DFT results

According to r²SCAN+U, iron tetrafluoride (FeF4) in No. 15 (temperature: 300) (remark: without scattering by spins) has a largest eigenvalue of κ_lat (r2SCAN+U, phonon BTE, T = 300 K) of 2.08 W m⁻¹ K⁻¹, an average κ_L at 300 K without isotope scattering (r2SCAN+U, phonon BTE) of 1.59 W m⁻¹ K⁻¹, a r2SCAN+U phonon thermal conductivity in the a direction at 300 K from Boltzmann transport theory of 2.04 W m⁻¹ K⁻¹, a lattice thermal conductivity along the b axis at 300 K (BTE, r2SCAN+U) of 0.88 W m⁻¹ K⁻¹ and a lattice thermal conductivity along the c axis at 300 K (BTE, r2SCAN+U) of 1.85 W m⁻¹ K⁻¹. According to r²SCAN+U, NaNi2O4 in No. 11 (temperature: 300) (remark: without scattering by spins) has a largest eigenvalue of κ_lat (r2SCAN+U, phonon BTE, T = 300 K) of 23.08 W m⁻¹ K⁻¹, an average κ_L at 300 K without isotope scattering (r2SCAN+U, phonon BTE) of 13.88 W m⁻¹ K⁻¹, a r2SCAN+U phonon thermal conductivity in the a direction at 300 K from Boltzmann transport theory of 14.41 W m⁻¹ K⁻¹, a lattice thermal conductivity along the b axis at 300 K (BTE, r2SCAN+U) of 23.08 W m⁻¹ K⁻¹ and a lattice thermal conductivity along the c axis at 300 K (BTE, r2SCAN+U) of 4.02 W m⁻¹ K⁻¹. At the r²SCAN+U level, CuMoO2 in No. 166 (temperature: 300) (remark: without scattering by spins) shows a largest eigenvalue of κ_lat (r2SCAN+U, phonon BTE, T = 300 K) of 33.32 W m⁻¹ K⁻¹, an average κ_L at 300 K without isotope scattering (r2SCAN+U, phonon BTE) of 25.95 W m⁻¹ K⁻¹, a r2SCAN+U phonon thermal conductivity in the a direction at 300 K from Boltzmann transport theory of 20.00 W m⁻¹ K⁻¹, a lattice thermal conductivity along the b axis at 300 K (BTE, r2SCAN+U) of 20.00 W m⁻¹ K⁻¹ and a lattice thermal conductivity along the c axis at 300 K (BTE, r2SCAN+U) of 33.32 W m⁻¹ K⁻¹. At the r²SCAN+U level, NaCuO2 in C2/m (temperature: 300) shows a largest eigenvalue of κ_lat (r2SCAN+U, phonon BTE, T = 300 K) of 41.26 W m⁻¹ K⁻¹, an average κ_L at 300 K without isotope scattering (r2SCAN+U, phonon BTE) of 19.23 W m⁻¹ K⁻¹, a four-phonon contribution to the total scattering rate of heat-carrying phonons at 300 K (BTE, r2SCAN+U) of 13.2 %, a Λ_50 (r2SCAN+U phonon BTE, 300 K) of 25.9 nm, a r2SCAN+U phonon thermal conductivity in the a direction at 300 K from Boltzmann transport theory of 6.09 W m⁻¹ K⁻¹ and a lattice thermal conductivity along the b axis at 300 K (BTE, r2SCAN+U) of 41.26 W m⁻¹ K⁻¹. At the r²SCAN+U level, O3-lithium chromium oxide (temperature: 300, grain: 20) (remark: without scattering by spins) shows a largest eigenvalue of κ_lat (r2SCAN+U, phonon BTE, T = 300 K) of 20.21 W m⁻¹ K⁻¹, an average κ_L at 300 K without isotope scattering (r2SCAN+U, phonon BTE) of 15.48 W m⁻¹ K⁻¹, a r2SCAN+U phonon thermal conductivity in the a direction at 300 K from Boltzmann transport theory of 20.21 W m⁻¹ K⁻¹, a lattice thermal conductivity along the b axis at 300 K (BTE, r2SCAN+U) of 20.21 W m⁻¹ K⁻¹ and a lattice thermal conductivity along the c axis at 300 K (BTE, r2SCAN+U) of 5.27 W m⁻¹ K⁻¹. At the r²SCAN+U level, CuBO2 in No. 122 (temperature: 300) shows a largest eigenvalue of κ_lat (r2SCAN+U, phonon BTE, T = 300 K) of 11.10 W m⁻¹ K⁻¹, an average κ_L at 300 K without isotope scattering (r2SCAN+U, phonon BTE) of 10.61 W m⁻¹ K⁻¹, a four-phonon contribution to the total scattering rate of heat-carrying phonons at 300 K (BTE, r2SCAN+U) of 21.0 %, a Λ_50 (r2SCAN+U phonon BTE, 300 K) of 97.5 nm, a r2SCAN+U phonon thermal conductivity in the a direction at 300 K from Boltzmann transport theory of 10.20 W m⁻¹ K⁻¹ and a lattice thermal conductivity along the b axis at 300 K (BTE, r2SCAN+U) of 10.20 W m⁻¹ K⁻¹. According to r²SCAN+U+rVV10, CuGaCl4 in P-42c (temperature: 300) has a largest eigenvalue of κ_lat (r2SCAN+U, phonon BTE, T = 300 K) of 0.95 W m⁻¹ K⁻¹, an average κ_L at 300 K without isotope scattering (r2SCAN+U, phonon BTE) of 0.76 W m⁻¹ K⁻¹, a four-phonon contribution to the total scattering rate of heat-carrying phonons at 300 K (BTE, r2SCAN+U) of 23.8 %, a Λ_50 (r2SCAN+U phonon BTE, 300 K) of 14.0 nm, a r2SCAN+U phonon thermal conductivity in the a direction at 300 K from Boltzmann transport theory of 0.66 W m⁻¹ K⁻¹ and a lattice thermal conductivity along the b axis at 300 K (BTE, r2SCAN+U) of 0.66 W m⁻¹ K⁻¹. At the r²SCAN+U level, tenorite (copper(II) oxide) (temperature: 300, grain: 50) (remark: without scattering by spins) shows a largest eigenvalue of κ_lat (r2SCAN+U, phonon BTE, T = 300 K) of 68.93 W m⁻¹ K⁻¹, an average κ_L at 300 K without isotope scattering (r2SCAN+U, phonon BTE) of 55.62 W m⁻¹ K⁻¹, a r2SCAN+U phonon thermal conductivity in the a direction at 300 K from Boltzmann transport theory of 67.61 W m⁻¹ K⁻¹, a lattice thermal conductivity along the b axis at 300 K (BTE, r2SCAN+U) of 57.68 W m⁻¹ K⁻¹ and a lattice thermal conductivity along the c axis at 300 K (BTE, r2SCAN+U) of 36.49 W m⁻¹ K⁻¹. Experiment gives CuO (C2/c) a thermal conductivity of 17.7 W/(m K) (ceramic, 311 K, bulk density 6.76 g/cm3) and a thermal conductivity of 13.5 W/(m K) (298 K). According to r²SCAN+U, spinel nickel germanate (temperature: 300) (remark: without scattering by spins) has a largest eigenvalue of κ_lat (r2SCAN+U, phonon BTE, T = 300 K) of 35.85 W m⁻¹ K⁻¹, an average κ_L at 300 K without isotope scattering (r2SCAN+U, phonon BTE) of 37.07 W m⁻¹ K⁻¹, a r2SCAN+U phonon thermal conductivity in the a direction at 300 K from Boltzmann transport theory of 35.85 W m⁻¹ K⁻¹, a lattice thermal conductivity along the b axis at 300 K (BTE, r2SCAN+U) of 35.85 W m⁻¹ K⁻¹ and a lattice thermal conductivity along the c axis at 300 K (BTE, r2SCAN+U) of 35.85 W m⁻¹ K⁻¹. According to r²SCAN+U, vanadium monoxide (VO) in No. 194 (temperature: 300) (remark: without scattering by spins) has a largest eigenvalue of κ_lat (r2SCAN+U, phonon BTE, T = 300 K) of 60.87 W m⁻¹ K⁻¹, an average κ_L at 300 K without isotope scattering (r2SCAN+U, phonon BTE) of 57.53 W m⁻¹ K⁻¹, a r2SCAN+U phonon thermal conductivity in the a direction at 300 K from Boltzmann transport theory of 55.81 W m⁻¹ K⁻¹, a lattice thermal conductivity along the b axis at 300 K (BTE, r2SCAN+U) of 55.81 W m⁻¹ K⁻¹ and a lattice thermal conductivity along the c axis at 300 K (BTE, r2SCAN+U) of 60.87 W m⁻¹ K⁻¹. According to r²SCAN+U, Cu3CoRh2O6 in No. 12 (temperature: 300) has a largest eigenvalue of κ_lat (r2SCAN+U, phonon BTE, T = 300 K) of 55.30 W m⁻¹ K⁻¹, an average κ_L at 300 K without isotope scattering (r2SCAN+U, phonon BTE) of 46.98 W m⁻¹ K⁻¹, a four-phonon contribution to the total scattering rate of heat-carrying phonons at 300 K (BTE, r2SCAN+U) of 17.6 %, a Λ_50 (r2SCAN+U phonon BTE, 300 K) of 93.1 nm, a r2SCAN+U phonon thermal conductivity in the a direction at 300 K from Boltzmann transport theory of 43.03 W m⁻¹ K⁻¹ and a lattice thermal conductivity along the b axis at 300 K (BTE, r2SCAN+U) of 40.25 W m⁻¹ K⁻¹. At the r²SCAN+U level, MgNiO2 in No. 166 (temperature: 300) (remark: without scattering by spins) shows a largest eigenvalue of κ_lat (r2SCAN+U, phonon BTE, T = 300 K) of 27.38 W m⁻¹ K⁻¹, an average κ_L at 300 K without isotope scattering (r2SCAN+U, phonon BTE) of 27.38 W m⁻¹ K⁻¹, a r2SCAN+U phonon thermal conductivity in the a direction at 300 K from Boltzmann transport theory of 27.38 W m⁻¹ K⁻¹, a lattice thermal conductivity along the b axis at 300 K (BTE, r2SCAN+U) of 27.38 W m⁻¹ K⁻¹ and a lattice thermal conductivity along the c axis at 300 K (BTE, r2SCAN+U) of 22.68 W m⁻¹ K⁻¹. According to r²SCAN+U, Cu2Pd3O5 in No. 66 (temperature: 300) (remark: without scattering by spins) has a largest eigenvalue of κ_lat (r2SCAN+U, phonon BTE, T = 300 K) of 57.21 W m⁻¹ K⁻¹, an average κ_L at 300 K without isotope scattering (r2SCAN+U, phonon BTE) of 54.10 W m⁻¹ K⁻¹, a r2SCAN+U phonon thermal conductivity in the a direction at 300 K from Boltzmann transport theory of 40.11 W m⁻¹ K⁻¹, a lattice thermal conductivity along the b axis at 300 K (BTE, r2SCAN+U) of 57.21 W m⁻¹ K⁻¹ and a lattice thermal conductivity along the c axis at 300 K (BTE, r2SCAN+U) of 55.08 W m⁻¹ K⁻¹. According to r²SCAN+U, barium nickelate (BaNiO3) in No. 185 (temperature: 300) has a largest eigenvalue of κ_lat (r2SCAN+U, phonon BTE, T = 300 K) of 39.18 W m⁻¹ K⁻¹, an average κ_L at 300 K without isotope scattering (r2SCAN+U, phonon BTE) of 16.20 W m⁻¹ K⁻¹, a four-phonon contribution to the total scattering rate of heat-carrying phonons at 300 K (BTE, r2SCAN+U) of 11.0 %, a Λ_50 (r2SCAN+U phonon BTE, 300 K) of 24.4 nm, a r2SCAN+U phonon thermal conductivity in the a direction at 300 K from Boltzmann transport theory of 2.63 W m⁻¹ K⁻¹ and a lattice thermal conductivity along the b axis at 300 K (BTE, r2SCAN+U) of 2.63 W m⁻¹ K⁻¹. According to r²SCAN+U, delafossite copper gallium oxide in No. 166 (temperature: 300) has a largest eigenvalue of κ_lat (r2SCAN+U, phonon BTE, T = 300 K) of 36.27 W m⁻¹ K⁻¹, an average κ_L at 300 K without isotope scattering (r2SCAN+U, phonon BTE) of 27.53 W m⁻¹ K⁻¹, a four-phonon contribution to the total scattering rate of heat-carrying phonons at 300 K (BTE, r2SCAN+U) of 16.1 %, a Λ_50 (r2SCAN+U phonon BTE, 300 K) of 84.5 nm, a r2SCAN+U phonon thermal conductivity in the a direction at 300 K from Boltzmann transport theory of 22.48 W m⁻¹ K⁻¹ and a lattice thermal conductivity along the b axis at 300 K (BTE, r2SCAN+U) of 22.48 W m⁻¹ K⁻¹. At the r²SCAN+U level, MoO3 in I4/m (temperature: 300) shows a largest eigenvalue of κ_lat (r2SCAN+U, phonon BTE, T = 300 K) of 8.80 W m⁻¹ K⁻¹, an average κ_L at 300 K without isotope scattering (r2SCAN+U, phonon BTE) of 4.79 W m⁻¹ K⁻¹, a four-phonon contribution to the total scattering rate of heat-carrying phonons at 300 K (BTE, r2SCAN+U) of 12.0 %, a Λ_50 (r2SCAN+U phonon BTE, 300 K) of 19.6 nm, a r2SCAN+U phonon thermal conductivity in the a direction at 300 K from Boltzmann transport theory of 2.71 W m⁻¹ K⁻¹ and a lattice thermal conductivity along the b axis at 300 K (BTE, r2SCAN+U) of 2.71 W m⁻¹ K⁻¹.